Task: estimate the SevenNet-l3i5 (machine-learned potential) result for Pb2ZrTiO6 (Cm).
Answer: volume 14.4 Å³/atom

Q: What does PBEsol give for InAlO3 (No. 12)?
A: The density is 5.324 g/cm³, the mean distance to the nearest neighbour is 1.843 Å, the lattice constant a is 12.84 Å, the lattice constant b is 3.172 Å, the lattice constant c is 5.926 Å and the β of the conventional cell is 101.2 °.

Q: What does PBE give for V7Co6B2C6 (P6/m)?
A: The volume is 9.7 Å³/atom.

Task: estimate the revPBE result for ordered Ta0.25Nb0.75 (No. 223).
Answer: energy of formation 0.05 eV/atom

Task: estimate the PET-OMat-S (machine-learned potential) result for Ti4MoN5 (No. 187).
Answer: bulk modulus 274 GPa

Q: What does HSE06 give for Ca2ZrTiO6 (No. 87) (at the lattice parameters of Sr2ZrTiO6)?
A: The theoretical band gap is 4.19 eV.

Q: What does PBEsol give for PtCdGa4Bi4 (No. 21) (at 4.5 gigapascals) (remark: doubtful: the k-mesh, or the interpolation on it, may be too coarse)?
A: The lattice constant a is 6.441 Å and the lattice constant c is 6.203 Å.

Task: estimate the PET-OMat-S (machine-learned potential) result for Ta5Ge3 (No. 140) (biaxial ε∥ = +0.75%, (001) plane).
Answer: energy relative to the unstrained cell 2.174 meV/atom and mean in-plane stress, positive in tension 2.711 GPa

Task: estimate the GW (G0W0 from PBE) result for rutile TiO2 (P42/mnm) (+1% uniaxial strain along [100]).
Answer: theoretical band gap 3.15 eV
Experiment gives unstrained TiO2 (rutile, P42/mnm) a band gap of 3.1 eV (nominal reported gap).

Q: What does BLYP give for ordered Hf0.5Zr0.5O2 (No. 88)?
A: The volume is 11.9 Å³/atom.

Q: What does PET-OMat-S (machine-learned potential) give for ZrTi2PtSi4 (Pm)?
A: The bulk modulus is 119 GPa.

Task: estimate the PBEsol result for Au4C3 (No. 166).
Answer: lattice constant a 3.211 Å, lattice constant c 33.17 Å, density 13.86 g/cm³, mean distance to the nearest neighbour 2.093 Å, shortest distance from Au to its first shell of neighbours 2.044 Å and longest distance from Au to its first shell of neighbours 2.269 Å

Task: estimate the r²SCAN result for CrRuCl6 (No. 146).
Answer: density of states within about 0.2 eV of the Fermi level 0.791 states/eV per atom, spin polarisation near the Fermi level 100 % and largest spin moment on one atom 2.801 μB

Task: estimate the SevenNet-0 (machine-learned potential) result for B2 WMo (Pm-3m) (remark: without LO-TO splitting).
Answer: top optical phonon 103 cm-1

Q: What does PBEsol give for Nb4C3Si MAX phase (-1% axial strain in the [0001] direction)?
A: The uniaxial stress, positive in tension is -1.975 GPa.

Q: What does optB88-vdW give for HfZrCN (P3m1) (+2.4% uniaxial strain along [1-100])?
A: The volume is 12.5 Å³/atom.

Q: What does r²SCAN give for In3P2As (Cm) (Cm order with 44% unlike pairs)?
A: The volume is 26.6 Å³/atom.

Task: estimate the PBEsol result for ilmenite-type zinc metastannate.
Answer: energy relative to the R32 structure -5.33 meV/atom

Q: What does PET-OMAD-S+D3(BJ) (machine-learned potential) give for Cd2Hg2STe3 (No. 6) (biaxial ε∥ = -2.4%, (100) plane)?
A: The volume is 30.3 Å³/atom.

Q: What does PBEsol give for Mn2TeO6 (P42/mnm) (-1% uniaxial strain along [110])?
A: The mean transverse strain is 0.155 %.

Q: What does PBEsol give for YbGeP2 (No. 156)?
A: The lattice constant a is 4.401 Å, the lattice constant c is 5.646 Å, the density is 5.393 g/cm³, the mean distance to the nearest neighbour is 2.486 Å, the shortest distance from P to its first shell of neighbours is 2.315 Å and the longest distance from P to its first shell of neighbours is 2.878 Å.

Q: What does PBE give for ordered Si0.5Ge2.5N4 (No. 9) (remark: doubtful: it includes the strain energy of another functional's geometry)?
A: The energy of formation is -0.16 eV/atom.

Q: What does PBEsol give for Mg2ZnPb2 (P2/c)?
A: The theoretical band gap is 0.00 eV.

Task: estimate the SevenNet-l3i5 (machine-learned potential) result for MgCuZn2O4 (No. 156).
Answer: energy of formation -1.45 eV/atom